Within ωB97M-V/SMD//B3LYP-D4 with no outer waters, the aqueous conversion of [Al(C5H8NO4)(OH)(H2O)4]⁺ (octahedral, singlet, ligand bound by 1 carboxyl O, protonated at amine N) to [Al(C5H8NO4)(OH)(H2O)3]⁺ (octahedral, singlet, ligand bound by 2 carboxyl O, protonated at amine N) (balanced by liquid water; ligand, in any protonation state: L-glutamate) (remark: not checked against measurements) is found to have a standard Gibbs free energy change at 25 °C of -0.8 kJ/mol.
Within r2SCAN+rVV10, wurtzite Al0.75Sc0.25N with 8.33% Y on the cation sublattice ((0001) film, -1% epitaxial strain, one Al32Sc12Y4N48 SQS supercell) is found to have a mean Bader charge on Al atoms of 2.49 e, a mean Bader charge on Y atoms of 1.96 e, a mean Bader charge on Sc atoms of 1.88 e and a mean Bader charge on N atoms of -2.29 e.
Within vdW-DF2, the CH3/cubic TaN(100) adsorption system (bare surface, distorted) (associative (non-dissociative) adsorption at 0.65 nm⁻²) (remark: the thin slab distorts; the surface is metastable, as it has a lower form) is found to have a shortest adsorbate–surface C–Ta distance of 2.24 Å.
Within LAK on r2SCAN geometries, a Zn atom (bonded to 4 O; 2.86 Å from the defect) at an O vacancy holding two H (charge 0; as two H on metals; the missing O was bonded to 2 Ga and 1 Zn; nearest metals Ga at 1.7 Å, Zn at 1.9 Å, Ga at 2.9 Å, Zn at 3.4 Å and Zn at 3.6 Å) in amorphous Ga-Zn-O with Ga:Zn = 1:5 (remark: such values missed their lab check; a learned potential made the glass; includes a lasting rearrangement of the glass) is found to have a QCC C_Q for Zn-67 of 19.0 MHz.
A Ru_{i} center in monoclinic HfO2 (P21/c, #14) (M_tot = 2 μ_B at q = +4, M_tot = 1 μ_B at q = +3) was studied in HISS (remark: an unsure charge correction; such values missed their lab check), where its vertical emission energy for radiative capture of an electron by the defect in charge state +4 equals 4.23 eV and its vertical photoionization energy for electron emission from charge state +3 equals 6.27 eV.
Within LAK, TlCu4S3 (P4/mmm, #123) (r2SCAN-optimized geometry) is found to have a product of bulk resistivity and electron mean free path for current along a, with constant mean free path of 21.6 ×10⁻¹⁶ Ω m², a ρλ along the c axis at constant λ of 88.9 ×10⁻¹⁶ Ω m² and a resistivity-mean free path product ρλ in the constant-λ approximation (from the orientationally averaged conductivity) of 28.9 ×10⁻¹⁶ Ω m².
Al,Ga-codoped polar orthorhombic (Pca2_1) Hf0.5Zr0.5O2 with Al on 3.12% and Ga on 3.12% of the cation sites and compensating vacancies on 1.56% of the O sites (0 GPa, Hf15Zr15AlGaO63 quasirandom supercell, single configuration, single domain, 1-axis on the long axis, 3-axis on the polarization vector as defined from cubic fluorite) was studied in r2SCAN+rVV10 (remark: not checked against measurements), where its elastic stiffness C44 equals 70 GPa, its elastic stiffness C55 equals 63 GPa and its elastic stiffness C66 equals 102 GPa.
the gas-phase dissociative electron attachment e⁻ + CF3OCF=CF2 → CF2CFO⁻ + CF3 (parent molecule: perfluoro(methyl vinyl ether)) was studied in PBE0-D3(BJ)//ωB97X-D3(BJ) (remark: not checked against measurements), where its thermodynamic threshold energy at 0 K equals 0.26 eV.
Within r2SCAN, an O atom (bonded to 2 In and 1 Ga; 3.08 Å from the defect) at interstitial H (charge -1; as H on metal; nearest metals In at 1.9 Å, In at 2.0 Å, Ga at 3.2 Å, Ga at 3.3 Å and In at 3.3 Å) in amorphous In-Ga-Zn oxide (In:Ga:Zn = 2:1:1) (remark: such values missed their lab check; a learned potential made the glass; usually not the lowest form at this charge) is found to have a C_Q(¹⁷O) of 5.80 MHz and an EFG asymmetry parameter η of 0.28.
Within ωB97M-V/C-PCM//B3LYP-D4, the Ga-Sb hydrolysis step in acidic wet etching of GaSb (modeled by the GaCl2(H2O)-SbH2 cluster) with aqueous H3O⁺ (hydrolytic pathway, 1 M etchant, 3 added explicit waters) (remark: this method missed its lab check; the metal has fewer neighbors than in many solids, so may react far more easily than its film; the metal may hold too few waters; ωB97M-V's barriers on metals are below measured ones) is found to have an overall free-energy barrier ΔG‡ (25 °C, largest climb from the reactants or any earlier minimum) of 102.7 kJ/mol and a log10 of the Eyring rate constant per bond (s⁻¹) at 25 °C and 1 M etchant of -5.2.
dissociative ionization of gas-phase WOI by electron impact to give WI⁺ + O + 2e⁻ was studied in r2SCAN-D4//ωB97X-D3(BJ) (remark: not checked against measurements), where its thermodynamic threshold energy at 0 K equals 15.22 eV.
Within r2SCAN ΔSCF on r2SCAN+rVV10 geometries, an N atom (in C6H19N2Si, which has no bond to the surface; bonded to 2 C and Si) of reacted SiMe2(NMe2)2 (turned into C6H19N2Si (with H from the slab, with no bond to the surface)) on Ru(0001), with a full layer of H in fcc hollows (coverage 0.99 per nm²) (remark: not checked against measurements; other products may be lower) is found to have an initial-state part of the N 1s shift (relative to N bonded to 2 C and Si in gaseous SiMe2(NMe2)2, after adding the adsorbate-free surface's work function) of 2.84 eV.